Crystal; Symmetry; Case; Theory; Remark; Result
baddeleyite-type hafnium(IV) oxide; -; interstitial Ni atom, total spin moment of 0 μB in the 0 charge state and 1 μB in the -1 charge state; HSE06; "one charge is never the lowest (negative U); the host also self-traps holes; such energies were too low in their lab check"; vertical emission energy if radiative (hole capture at charge -1) 4.25 eV
α-Al2O3; R-3c; N on O's site next to a vacancy of O, net spin 0 μB at charge +3 and 1 μB at charge +2, in a metastable form at charge +3; DD-r2SCAN; "a lower electronic state was found; such values missed their lab check"; "vertical emission energy if radiative (electron capture at charge +3) 3.68 eV; vertical photoionization energy (hole release from charge +3) 6.47 eV"